MgAl2S2Se2 (I41md) | DFT (PBE) | directionally averaged hole effective mass (harmonic mean) 0.477 mₑ
Rb8SnGeS8 (F-43m) | DFT (PBEsol) | atomic volume 32 Å³/atom
ScInAlN3 (Imm2, No. 44), uniaxial strain ∥ [001]: +0.8% | SevenNet-l3i5+D3(BJ) (machine-learned potential) | strain energy 0.627 meV atom⁻¹ | uniaxial stress (+ tensile, − compressive) 2.313 GPa
Mg2SnSiN4 (I-4, No. 82), uniaxial strain ∥ [001]: +1.6% | DFT-LDA | directionally averaged hole effective mass (harmonic mean) 1.121 mₑ | strain energy 0.858 meV atom⁻¹ | uniaxial stress (+ tensile, − compressive) 1.525 GPa
Sc2InGaN4 (R-3m, No. 166) | DFT (PBEsol) | E_form -1.0 eV atom⁻¹
Mg2Zn (I4/mmm, No. 139) | PET-OMAD-S (machine-learned potential) | E_form 0.0 eV atom⁻¹
AlBNP (P-6m2, No. 187), sheared by +3% between the [1-100] and [11-20] axes | HSE06@PBE (remark: doubtful: the k-points may have missed a band edge, or a crossing of bands) | theoretical energy gap 1.4 eV
InAuO (Cmme) | DFT (PBEsol) | unit-cell parameter a 6.204 angstrom | lattice parameter b 8.476 angstrom | c lattice constant 4.500 angstrom | ρ_calc 9.200 g cm⁻³ | average nearest-neighbor distance ⟨dNN⟩ 2.119 angstrom | shortest bond length from Au to its first coordination sphere 2.014 angstrom
ZrCl (F-43m, No. 216) | r2SCAN meta-GGA (remark: doubtful: it includes the strain energy of another functional's geometry) | E_form -0.3 eV atom⁻¹; vs lab value: ZrCl (R-3m): formation enthalpy = -63 kcal/mol, or -1.37 eV/atom (single crystal, 298.15 K)
willemite-II Si3N4 (I-43d, No. 220), (001) biaxial strain, ε∥ = +2%, ε⊥ = 0 | DFT (PBEsol) | static dielectric constant 10; vs lab value: unstrained Si3N4 (amorphous): static permittivity = 7.2 (298 K)
Cr3Mn3Zn2C2 (P-4m2, No. 115), (110) plane strained biaxially by -0.75% | DFT (PBE) | atomic volume 12 Å³/atom
CdSc2S4 (P1, No. 1) | DFT (PBE) | electron effective mass 1.98 mₑ